Simulation summary

RPBE predicts that in-plane diffusion of the O interstitial within the (011) twin boundary in C54 TiSi2 (lattice parameters labelled so that a < b < c) (remark: not checked against measurements) has an E_seg relative to the same defect in bulk TiSi2 (negative = bound) of -0.72 eV.